SrNdAuTe3 in Cmcm, #63
functional: r2SCAN+rVV10
cell volume per atom: 31.2 Å³/atom

La2Pd3Si in Pmm2
functional: r²SCAN
cell volume per atom: 22.3 Å³/atom

KLiMg2Br6 in C2/c, #15
functional: r2SCAN+rVV10
cell volume per atom: 32.0 Å³/atom

Ba3MgGa4 in Pmmn
functional: r²SCAN
cell volume per atom: 31.1 Å³/atom

Mg2In3Sn2 in P-1, #2
functional: r²SCAN
cell volume per atom: 24.8 Å³/atom

K2Hg2NiBr8 in P-1
functional: r2SCAN+U+rVV10
cell volume per atom: 29.9 Å³/atom

NaAgPuCl6 in P-31c
functional: r2SCAN+U
cell volume per atom: 26.7 Å³/atom

K3SrCd2Cl9 in P-3m1, #164
functional: r2SCAN+rVV10
cell volume per atom: 30.1 Å³/atom

Rb2CaEuP2 in P-4m2, #115
functional: r2SCAN+rVV10
cell volume per atom: 33.6 Å³/atom

Rh4IrGa5 in P4/mmm, #123
functional: r²SCAN
cell volume per atom: 13.6 Å³/atom

C24H32N2O4 in P-1
functional: r2SCAN+rVV10
cell volume per atom: 8.3 Å³/atom

BaAl2As2 in P21/c, #14
functional: r2SCAN+rVV10
cell volume per atom: 25.8 Å³/atom